reaction Mo(CH2CHCH2)Cp(CO)2* → Mo(cyclo[CCHCHCHCH])(CH2CHCH2)(CO)2* + H* on Mo(110) precovered with 11.4 H per nm², slab area 1.75 × 10⁻¹⁴ cm² per cell by harmonic transition-state theory on RPBE//rev-vdW-DF2 (remark: an adsorbed state may be short-lived; may be too fast, as any rise to the separated fragments isn't counted) → log10(k_f/s⁻¹) at 200 °C -7.1, log10(k_f/s⁻¹) at 300 °C -3.6, log10(k_f/s⁻¹) at 400 °C -1.2
melt-quenched amorphous InGaZnO₄ (quench rate 3 K/ps), Ga atom (with a share of the trapped electrons; neighbours O at 1.86, 1.92 and 1.99 Å; nearest metal In at 2.73 Å; 1.74 Å from the defect) at an O vacancy holding one H (charge -1; as H on metal; the missing O was bonded to 2 In and 1 Ga; nearest metals Ga at 1.7 Å, In at 1.8 Å, In at 2.2 Å, Ga at 3.3 Å and Zn at 3.5 Å) by LAK on r2SCAN geometries (remark: such values missed their lab check; a learned potential made the glass; it may ionize in a larger cell; metals trap two of the electrons, and in HSE06 such forms are almost never as stable as charge +1; the sign means little, as η is near 1) → ⁷¹Ga quadrupolar coupling constant C_Q -23.0 MHz, EFG asymmetry parameter η 0.97
single Co adatom on Co(0001) with 25% of the surface-layer atoms replaced by Ge by r2SCAN+rVV10 (remark: not checked against measurements; the added element's arrangement is assumed) → surface exchange barrier 0.828 eV
CuAu-ordered Ga₀.₅Al₀.₅As (P4̄m2), Bi at the Ga position, chemically ordered alloy by r2SCAN with HSE06 band edges (remark: spin-orbit coupling matters here, and is left out; a charge may not be stable) → (+2/+1) charge transition level above the VBM 0.30 eV, (+2/+1) charge transition level below the CBM 1.55 eV
amorphous Al2O3 on amorphous InGaZn4O7, O atom (bonded to 3 Al at 1.77 to 1.94 Å; 4.7 Å from the defect's centre; 3.6 Å into the amorphous Al2O3 from the interface) at an O vacancy with added 2 H (charge +4; 0.1 Å into the amorphous InGaZn4O7 from the interface) in a stack by HSE06 ΔSCF (remark: atoms' shifts narrowly missed their lab check; one small model of the interface; includes a wider rearrangement of the stack; the passivant doesn't stay bonded at the defect; includes this model's interface dipole) → O 1s CLS vs. mean BE inside defect-free a-InGaZn₄O₇ 1.35 eV
uncharged 180° domain wall in an SnS-type monolayer of SnS, at +4% strain along the armchair axis with the other axis held, started on a row with an upper metal, two walls per 6 cells by GGA-PBEsol (remark: not checked against measurements; the wall may be at a saddle, and functionals differ widely) → wall line energy γ_DW (negative values indicate a preference for stripes) 21.96 meV/Å, max. polar off-centering between DWs divided by the monodomain value 0.65
orthorhombic ZrSi (zirconium monosilicide) (Cmcm), off-center substitutional N at the Si site by PBEsol + defect scattering theory (remark: not checked against measurements) → orientationally averaged specific residual resistivity (dilute limit) 27.8 μΩ cm per at.%
N(CH₃)₂(ads) on TiN(100), mixed N–Ti termination, slab area 1.07 × 10⁻¹⁴ cm² per cell by optB88-vdW//rev-vdW-DF2 (remark: not checked against measurements) → ΔE_f per adsorbate at θ = 0.9 nm⁻² (ref. CH₄(g), NH₃(g), H₂(g)) 1.10 eV, ΔE_f per adsorbate at θ = 1.9 nm⁻² (ref. CH₄(g), NH₃(g), H₂(g)) 1.03 eV, ΔE_f per adsorbate at θ = 2.8 nm⁻² (ref. CH₄(g), NH₃(g), H₂(g)) 1.01 eV, ΔE_f per adsorbate at θ = 3.7 nm⁻² (ref. CH₄(g), NH₃(g), H₂(g)) 0.98 eV, ΔE_f per adsorbate at θ = 4.7 nm⁻² (ref. CH₄(g), NH₃(g), H₂(g)) 1.07 eV, ΔE_f per adsorbate at θ = 5.6 nm⁻² (ref. CH₄(g), NH₃(g), H₂(g)) 1.25 eV
wurtzite ZnO alloyed with Mg at 50% of cation sites, with Mg filling contiguous (0001) planes in turn, Zn₂₄Mg₂₄O₄₈ cell at its equilibrium lattice parameters by HSE (remark: not checked against measurements) → unit-cell dimension a 3.264 Å, lattice parameter c 5.147 Å
bare Cu(100), adsorbed product of the step SiMe3(NMe2) → SiMe3* + NMe2*, coverage 0.99 per nm² by r2SCAN on r2SCAN+rVV10 geometries (remark: the product may have lower forms) → work function Φ of the adsorbate/substrate system 3.90 eV
4-formula-unit SrTiO₃ perovskite supercell with 1 Hf substituted for Ti, fully strained (001) film on SrVO₃, space group P4, axes a_pc ≤ b_pc, single domain, T = 0 K, fixed strain by r2SCAN+rVV10 with PBEsol's Born charges and ε∞ (remark: this method missed its lab check; for one orientation of the dopants; the cell is polar, so this may be a frozen ferroelectric's response; omits the quantum motion that keeps real SrTiO3 non-polar) → ΔD/(ε_0 ΔE) normal to the film between E = ±1 MV/cm 39.7, change in out-of-plane polarization from 0 to 1 MV/cm, for the stiffer sign of the field 3.30 μC/cm2, out-of-plane energy storage density at 1 MV/cm (stiffer polarity) 1.67 J/cm³
single P atom on freestanding 1L h-BN with one V_N defect, the relaxed defect's two sides differ, and one is called the upper by r2SCAN+rVV10 (remark: r2SCAN+rVV10 missed the one such barrier measured; only between two bound sites, not for getting free; leaving the opening costs more) → barrier to pass through the sheet from where it lands (from above) 2.30 eV, barrier to pass through the sheet from where it lands (from below) 2.30 eV
tetragonal Al₃Ti (titanium trialuminide) (I4/mmm), oxygen atoms inserted at random interstitial positions, D0_22 phase, defect concentration 3.1 per 100 lattice sites, no lattice vibrations, isotropic average by r2SCAN + Kubo-Greenwood on PBEsol geometries (remark: not checked against measurements) → electrical resistivity in the T → 0 limit 57.4 μΩ·cm, specific residual resistivity of the defects ρ_0/c 18 μΩ cm per % of sites
atomic Cl adsorbed on Si-terminated CoSi2(111) by r2SCAN+rVV10//rev-vdW-DF2 (remark: the same calculation in rev-vdW-DF2 missed its lab check) → adsorption energy (negative values indicate binding) -3.37 eV, ΔE_f [HCl(g)/H₂(g) reference] -1.10 eV
cubic MgAg₂In (Fm3̄m) by r2SCAN+SOC (remark: not checked against measurements; the lattice has imaginary phonons at 295 K in one or more functionals) → ρ₀λ product (constant mean free path approximation) 12.2 ×10⁻¹⁶ Ω m²
near-interface O vacancy in SiO₂/4H-SiC(112̄0), 2.2 Å deep in the a-SiO₂ layer measured from interface 2, bonded to 2 Si by TASK (remark: one site in one model; one charge is only metastable; the same calculation in HSE06 missed its lab check) → ε(+1/0) − E_VBM, 4H-SiC -1.87 eV
W (Im-3m), randomly placed P atoms on W sites, 12.0 per 100 lattice sites by GGA-PBEsol → typical P–P nearest-neighbor distance 3.11 Å, typical distance d(P–W) to the closest W atom 2.52 Å, typical W–W nearest-neighbor distance 2.68 Å
vacancy-compensated Tm-doped ZrO₂ (monoclinic, P21/c) with 12.5% Tm on cation sites and 3.12% vacancies on O sites, σ = 0, single SQS configuration, Zr₂₈Tm₄O₆₂ by HSE → average clamped static dielectric constant 18.4, minimum principal static dielectric constant (clamped, constant strain) 16.2, intermediate principal static dielectric constant at constant strain 18.7, greatest principal value of the static relative permittivity tensor at zero strain change 20.3
the aqueous cleavage of the Si-Ge bond of Si(OSiH3)3-GeH3 (a cluster model of SiGe under its native oxide) by F⁻, 3 further explicit waters, etchant at 1 mol/L, associative path by PBE0-D3(BJ)/SMD//B3LYP-D4 (remark: this method missed its lab check; rough, as its top isn't a saddle; ωB97M-V's barriers for Ge and SiGe are far above those from measured etch rates) → activation free energy at 25 °C (largest rise from the reactants or any earlier minimum) 53.3 kJ mol⁻¹, log10 of the pseudo-first-order Eyring rate constant per bond in s⁻¹ at 25 °C and 1 mol/L etchant 3.5
isolated neutral Ge–La diatomic system, vs. E_cm, classical scattering on the repulsive part of V(r), lowest state found by scalar-relativistic PBE0 (remark: not checked against measurements) → σ_m at 100 eV 5.05 Å², σ_m at 300 eV 3.11 Å², σ_m at 1000 eV 1.71 Å², σ_m at 3000 eV 0.901 Å²
MoF₆ + BCl₃ → MoClF₅ + BCl₂F ligand-exchange transition state in the gas phase, reaction step 2 of 2 on the singlet potential energy surface by ωB97X-D3(BJ) → B-F bond distance (bond that forms during the reaction) 1.42 Å, B-F Mayer bond order (bond formed by the reaction) 0.85
aqueous [Ce(C2O4)(H2O)6]⁺, dodecahedral, doublet, ligand bound by 2 carboxyl O; ligand, in any protonation state: oxalate by B3LYP-D4/C-PCM with 12 explicit outer waters → mean cerium–carboxyl oxygen bond length 2.476 Å, mean Ce–O(water) bond distance 2.594 Å, number of H-bonds donated to outer-shell waters 10, number of hydrogen bonds donated to the solute by outer-shell water molecules 4
amorphous TiO₂ with 4.1 OH per 100 Å² of surface, tetrakis(dimethylamido)hafnium adsorbed on a full inhibitor layer of bis(dimethylamino)dimethylsilane (bound by SiMe2(NMe2)2 + H* → SiC4H12N* + C2H7N; 2.0 per nm²), less one molecule per cell,, 1.46 nm² of surface per supercell by r2SCAN+rVV10 (remark: not checked against measurements; one patch of a glass that a learned potential made) → adsorption energy of the intact molecule, negative when bound -2.03 eV
the gas-phase dissociation InH2(tBu) → InH2 + tBu by B2GP-PLYP-D3(BJ)//ωB97X-D3(BJ) (remark: not checked against measurements) → D_0 2.24 eV